Calculated properties

Within r²SCAN ΔSCF, an O atom (of a hydroxyl; neighbours Ga at 1.97 Å (which has 4 O), Zn at 1.97 Å (4 O), In at 2.33 Å (6 O); H at 0.977 Å; 0.98 Å from the defect) at interstitial H (charge -1; as a hydroxyl; nearest metals Ga at 2.4 Å, Zn at 2.5 Å, Ga at 2.8 Å, Ga at 2.9 Å and In at 3.0 Å) in amorphous mixed oxide of indium, gallium and zinc in the atomic proportions 4:2:3 (remark: a learned potential made the glass; it may ionize in a larger cell; metals trap two of the electrons, and in HSE06 such forms are almost never as stable as charge +1; includes a lasting rearrangement of the glass; without the cell's charged background, about 0.2 eV higher per unit of positive charge) is found to have an O 1s core-level shift (CLS) from the mean O binding energy in the pristine film of 1.15 eV.

Within HSE06 ΔSCF, an O atom (bonded to 2 Si at 1.63 to 1.66 Å with an angle of 145°; 2.5 Å from the defect's centre; 0.1 Å into the Si from the interface) at a regular Si-Si bond with added S (charge 0; 1.5 Å into the Si from the interface) in a stack of SiO₂/Si(001) stack (structure 3) (remark: atoms' shifts narrowly missed their lab check; one small model of the interface; includes this model's interface dipole) is found to have an O 1s core-level shift with respect to the mean binding energy in the interior of a-SiO₂ without the defect of -0.87 eV.

An O atom (of a hydroxyl; neighbours Ga at 1.83 Å (which has 4 O); H at 0.969 Å; 0.97 Å from the defect) at interstitial H (charge -1; as a hydroxyl; nearest metals Ga at 2.3 Å, Ga at 2.8 Å, In at 3.3 Å, In at 3.3 Å and In at 3.6 Å) in a-InGaZnO₄ obtained at a quenching rate of 270 K ps⁻¹ was studied in LAK ΔSCF on r²SCAN geometries (remark: a learned potential made the glass; metals trap two of the electrons, and in HSE06 such forms are almost never as stable as charge +1; without the cell's charged background, about 0.2 eV higher per unit of positive charge), where its O 1s core-level shift (CLS) from the mean O binding energy in the pristine film equals 0.81 eV.

Within PBEsol ΔSCF on r²SCAN+rVV10 geometries, an O atom (bonded to C and Si of the surface) of adsorbed atomic O on H/4H-SiC(0001) (1 ML, atop Si) (coverage 1.02 per nm²) (remark: not checked against measurements; at best metastable, as a reacted form is lower; a bond of the surface opens) is found to have an EB(O 1s) − EB(O 1s of O bonded to 2 H in gas-phase H₂O) of -3.03 eV.

An O atom (bonded to 2 Si at 1.60 to 1.67 Å with an angle of 137°; 3.2 Å from the defect's centre; 1.0 Å into the amorphous SiO2 from the Si/SiO2 interface at the channel's lower face) at a Si dangling bond (backed by three Si) (charge -1; 0.4 Å into the Si from the Si/SiO2 interface at the channel's lower face) in a stack of Al-incorporated HfO₂/SiO₂ on Si(001) was studied in PBEsol ΔSCF on HSE06 geometries (remark: atoms' shifts narrowly missed their lab check; one small model of the interface), where its O 1s core-level shift relative to the mean binding energy inside the defect-free amorphous SiO₂ on the channel's upper face equals -1.06 eV, its initial-state part of the O 1s shift (relative to the mean line inside the amorphous SiO2 on the channel's upper face without the defect) equals -0.24 eV and its final-state (screening) part of the O 1s shift (relative to the mean line inside the amorphous SiO2 on the channel's upper face without the defect) equals -0.82 eV.

Within HSE06 ΔSCF on r²SCAN+rVV10 geometries, an O atom (in C3H11HfO6Ti; bonded to Ti and Hf; accepting an H bond from O) of the adsorbed product of the step Hf-O-H* + Ti(OMe)4 → Hf-O-Ti(OMe)3* + MeOH (earlier: HfCl4 binds at O-H and loses Cl as HCl, then H2O replaces the grafted group's Cl with OH, releasing HCl (three times)) on OH-terminated α-cristobalite SiO₂(101) bearing 4.9 single Si–OH groups per square nanometer (coverage 0.61 per nm²) (remark: not checked against measurements; the product may have lower forms) is found to have a core-level O 1s binding-energy shift (relative to O bonded to C and Ti in gaseous Ti(OMe)4) of -0.75 eV.

Within PBEsol ΔSCF on r²SCAN geometries, an O atom (bonded to 2 Hf at 1.99 to 2.10 Å and 1 Zr at 2.13 Å; 3.6 Å into the orthorhombic Hf0.5Zr0.5O2 from the electrode's outer plane that the polarization points away from) in a stack of orthorhombic Hf0.5Zr0.5O2 between TiN(111) electrodes (remark: atoms' shifts narrowly missed their lab check; one small model of the interface; the stack's own moments are left out; the shift's zero is unsure by a few tenths of an eV) is found to have an O 1s BE shift (vs. mean line in orthorhombic Hf₀.₅Zr₀.₅O₂, 3–5.5 Å from the metal) of -0.08 eV, an initial-state part of the O 1s shift (relative to the mean line 3 to 5.5 Å from the metal in the orthorhombic Hf0.5Zr0.5O2) of -0.06 eV and a final-state (screening) part of the O 1s shift (relative to the mean line 3 to 5.5 Å from the metal in the orthorhombic Hf0.5Zr0.5O2) of -0.02 eV.

An O atom (bonded to 4 Hf at 2.11 to 2.52 Å; 2.5 Å from the defect's centre; 2.6 Å into the monoclinic HfO2 from the interface) at an O vacancy (charge 0; 1.5 Å into the monoclinic HfO2 from the interface) in a stack of interface model of monoclinic HfO₂(001) on a-SiO₂ was studied in PBEsol ΔSCF on HSE06 geometries (remark: atoms' shifts narrowly missed their lab check; one small model of the interface), where its O 1s core-level shift relative to the mean binding energy inside the defect-free monoclinic HfO₂ equals 0.28 eV, its O 1s binding energy shift due to initial-state effects, taking as reference the mean line inside the defect-free monoclinic HfO₂ layer equals 0.42 eV and its core-hole screening contribution to the O 1s binding energy shift, referenced to the average over interior sites of defect-free m-HfO₂ equals -0.14 eV.

An O atom (neighbours Zn at 1.95 Å (which has 4 O), Zn at 2.01 Å (4 O), In at 2.04 Å (4 O), Zn at 2.34 Å (5 O); 3.06 Å from the defect) at an O vacancy (charge 0; the missing O was bonded to 3 In and 1 Zn; nearest metals Zn at 1.7 Å, In at 2.1 Å, In at 2.1 Å, In at 2.6 Å and In at 3.5 Å) in amorphous mixed oxide of indium, gallium and zinc in the atomic proportions 2:1:1 was studied in r²SCAN ΔSCF (remark: not checked against measurements; a learned potential made the glass), where its O 1s core-level shift (CLS) from the mean O binding energy in the pristine film equals -0.02 eV.

An O atom (bonded to 3 Al at 1.83 to 1.90 Å; 2.5 Å from the defect's centre; 1.3 Å into the amorphous Al2O3 from the interface at the N face (000-1) of Al0.25Ga0.75N) at an O vacancy (charge 0; 3.2 Å into the amorphous Al2O3 from the interface at the N face (000-1) of Al0.25Ga0.75N) in a stack of Al₂O₃/Al₀.₂₅Ga₀.₇₅N(0001) interface was studied in HSE06 ΔSCF (remark: atoms' shifts narrowly missed their lab check; one small model of the interface; the glass has partly ordered), where its EB(O 1s, with defect) − EB(O 1s, same atom without defect) equals -0.04 eV.

Within r²SCAN ΔSCF, the O atom (of those within 4 Å) whose 1s level changes most at interstitial H (charge -1) in amorphous In-Ga mixed oxide with a molar In-to-Ga ratio of 1:5 (remark: not checked against measurements; a learned potential made the glass; without the cell's charged background, about 0.2 eV higher per unit of positive charge; some sites include a lasting rearrangement of the glass; most sites probably have a lower form) is found to have a mean O 1s core-level binding-energy shift over 8 sites (relative to the O mean in the defect-free film) of -0.49 eV, an O 1s binding energy minus its mean over O atoms in the defect-free film, lowest of 8 sites of -1.20 eV, an O 1s core-level shift (CLS) from the mean O 1s BE of the defect-free film, maximum across 8 sites of -0.11 eV, a mean O 1s binding energy of the 4 sites bound to 3 Ga minus that of all O atoms in the defect-free film of -0.40 eV and a mean O 1s binding-energy shift of the 3 sites coordinated by 1 In and 2 Ga, referenced to the mean for O in the defect-free film of -0.65 eV.

Within HSE06 ΔSCF on r²SCAN geometries, a defect pair of a hydrogen interstitial defect and an oxygen-on-phosphorus substitution (Hᵢ–O_P) in ZB InP (charge +2, atom: O with 1 H at 0.98 Å and 2 In at 2.29 Å, part of the defect) (remark: such values missed their lab check; one k-point can split like atoms by about 0.3 eV) is found to have an O 1s BE shift referenced to the oxygen-on-phosphorus defect with charge +1 of 1.44 eV.

Within PBEsol ΔSCF on r²SCAN+rVV10 geometries, an O atom (in C4H10O3P; bonded to P; accepting an H bond from O) of reacted BuPO3H2 (split into C4H10O3P (on Zr) and H (on O)) on hydroxylated (1̄11) surface of monoclinic ZrO₂ with 4.5 bridging OH groups per nm² (coverage 0.75 per nm²) (remark: not checked against measurements; other products may be lower) is found to have a core-level O 1s binding-energy shift (relative to O bonded to P in gaseous BuPO3H2) of -1.09 eV.

Within PBEsol ΔSCF on r²SCAN geometries, a defect pair of a hydrogen interstitial defect and a fluorine interstitial defect (Hᵢ–Fᵢ) in monoclinic HfO₂ in P2₁/c, #14 (charge 0, atom: O with 1 H at 0.97 Å, 3 Hf at 2.19 to 2.35 Å, 1 F at 2.24 Å and 2 O at 2.50 to 2.68 Å, 1.0 Å from the defect) (remark: such values missed their lab check) is found to have a ΔEB(O 1s) relative to the same site in the perfect lattice of 1.76 eV and an O 1s BE shift referenced to the mean over O sites in the pristine host of 1.52 eV.

Within PBEsol ΔSCF on r²SCAN geometries, a hafnium-on-indium substitution (Hf_In) in bixbyite In₂O₃ (charge +1, on the In site with 6 O at 2.13 to 2.23 Å, atom: O with 1 Hf at 2.08 Å and 3 In at 2.19 to 2.30 Å, 2.1 Å from the defect) (remark: such values missed their lab check) is found to have an O 1s core-electron binding energy shift (ΔCEBE) relative to the pristine lattice of 0.58 eV.

An O atom (bonded to 1 Si at 1.62 Å and 1 Zr at 2.06 Å with an angle of 120°; 2.5 Å from the defect's centre; 0.5 Å into the amorphous SiO2 from the interface) at an O vacancy (charge 0; 1.8 Å into the orthorhombic Hf0.5Zr0.5O2 from the interface) in a stack of amorphous SiO₂ with an orthorhombic Hf₀.₅Zr₀.₅O₂(100) overlayer was studied in HSE06 ΔSCF (remark: atoms' shifts narrowly missed their lab check; one small model of the interface; the alloy is an ordered stand-in), where its EB(O 1s, with defect) − EB(O 1s, same atom without defect) equals -0.14 eV.

An O atom (bonded to 2 Si at 1.61 Å with an angle of 160°; 3.1 Å from the defect's centre; 4.1 Å into the amorphous SiO2 from the interface at the Si face (0001) of 4H-SiC) at a C dangling bond (backed by three Si, a C adatom over a second-layer C) with added F (charge 0; 1.1 Å into the amorphous SiO2 from the interface at the Si face (0001) of 4H-SiC) in a stack of SiO2 on the polar faces of 4H-SiC was studied in HSE06 ΔSCF (remark: atoms' shifts narrowly missed their lab check; one small model of the interface), where its EB(O 1s, with defect) − EB(O 1s, same atom without defect) equals -0.23 eV.

An O atom (bonded to O, and to 2 Co of the surface) of intact adsorbed O2 on bare Co(0001) surface (coverage 1.19 per nm²) was studied in r²SCAN ΔSCF on r²SCAN+rVV10 geometries (remark: not checked against measurements; at best metastable, as a reacted form is lower), where its O 1s binding energy shift relative to O bonded to 2 H in gas-phase H₂O, with the work function of the adsorbate-free surface added equals -4.14 eV, its initial-state O 1s binding energy shift (vs. O bound to 2 H in gaseous H₂O, work function of the adsorbate-free surface added) equals 2.13 eV and its core-hole screening part of ΔEB(O 1s) relative to O coordinated by 2 H in H₂O(g), with the adsorbate-free work function Φ added equals -6.27 eV.

Within r²SCAN ΔSCF, a mercury-on-aluminum substitution (Hg_Al) in corundum (Al₂O₃) (charge -1, atom: O with 3 Al at 1.80 to 1.91 Å, 1 Hg at 2.08 Å and 1 O at 2.32 Å, 2.1 Å from the defect) (remark: such values missed their lab check) is found to have an O 1s core-electron binding energy shift (ΔCEBE) relative to the pristine lattice of -0.83 eV, an initial-state term of ΔEB(O 1s) (defective minus perfect crystal) of -0.48 eV and a final-state contribution to the O 1s core-level shift relative to the perfect crystal of -0.35 eV.

Within HSE06 ΔSCF on r²SCAN+rVV10 geometries, an O atom (in C6MoO6; bonded to C; 2.2 Å above the adsorbate-free surface's top heavy atom; one of 4 alike) of reacted Mo(CO)6 (turned into C6H2MoNO6 (with NH2 from the slab, on Si)) on amorphous Si₃N₄ with areal densities of 4.3 × 10¹⁴ NH₂/cm² and 4.3 × 10¹⁴ NH/cm² (coverage 0.86 per nm²) (remark: not checked against measurements; one small patch, and a learned potential made the glass; the surface is metastable, as it has a lower form; other products may be lower) is found to have a core-level O 1s binding-energy shift (relative to O bonded to C in gaseous hexacarbonylmolybdenum) of -2.52 eV.

Within r²SCAN ΔSCF, an O atom (neighbours Ga at 1.95 Å (which has 4 O), In at 2.08 Å (6 O), In at 2.12 Å (5 O), Zn at 2.43 Å (4 O); 2.47 Å from the defect) at interstitial H (charge -1; as H on metal; nearest metals Zn at 1.7 Å, Ga at 1.7 Å, Zn at 2.9 Å, Zn at 3.0 Å and In at 3.3 Å) in amorphous mixed oxide of indium, gallium and zinc in the atomic proportions 1:1:2 (remark: not checked against measurements; a learned potential made the glass; usually not the lowest form at this charge; includes a lasting rearrangement of the glass; without the cell's charged background, about 0.2 eV higher per unit of positive charge) is found to have an O 1s core-level shift (CLS) from the mean O binding energy in the pristine film of -0.48 eV.

Within HSE06 ΔSCF on r²SCAN geometries, an O atom (neighbours Zn at 1.96 Å (which has 4 O), In at 2.16 Å (5 O), In at 2.31 Å (5 O), In at 2.38 Å (6 O); 2.37 Å from the defect) at an O vacancy (charge +2; the missing O was bonded to 4 In; nearest metals In at 2.0 Å, In at 2.1 Å, In at 2.3 Å, In at 2.6 Å and In at 3.4 Å) in amorphous In-Zn mixed oxide with a molar In-to-Zn ratio of 2:1 (remark: not checked against measurements; a learned potential made the glass; without the cell's charged background, about 0.2 eV higher per unit of positive charge) is found to have an O 1s core-level shift (CLS) from the mean O binding energy in the pristine film of 0.04 eV.

Within r²SCAN ΔSCF, an O atom (of a hydroxyl; neighbours Ga at 2.01 Å (which has 5 O), Ga at 2.11 Å (6 O), In at 2.25 Å (5 O); H at 0.991 Å; 0.99 Å from the defect) at an O vacancy holding two H (charge +2; as one H on metal and a hydroxyl; the missing O was bonded to 3 Ga; nearest metals Ga at 1.8 Å, Ga at 2.4 Å, Ga at 2.8 Å, Ga at 2.9 Å and Ga at 3.1 Å) in amorphous In-Ga-Zn oxide (In:Ga:Zn = 1:4:1) (remark: a learned potential made the glass; without the cell's charged background, about 0.2 eV higher per unit of positive charge) is found to have an O 1s core-level shift (CLS) from the mean O binding energy in the pristine film of 1.36 eV.

An yttrium-on-gallium substitution (Y_Ga) in β-Ga₂O₃ in C2/m, #12 (charge 0, on the Ga site with 6 O at 1.94 to 2.07 Å, atom: O with 3 Ga at 1.86 to 1.98 Å, 3.1 Å from the defect) was studied in r²SCAN ΔSCF (remark: such values missed their lab check), where its ΔEB(O 1s) relative to the same site in the perfect lattice equals 0.21 eV, its O 1s BE shift referenced to the mean over O sites in the pristine host equals 0.34 eV, its initial-state contribution to the O 1s core-level shift relative to the same site in the perfect crystal equals 0.32 eV and its ΔEB(O 1s) due to final-state effects (vs. the same site in the pristine host) equals -0.11 eV.